Calculated properties

formula  space group  functional  remark  highest optical phonon frequency at Γ [1/cm]
Ni3RuY4  No. 123  PBEsol  without LO-TO splitting  212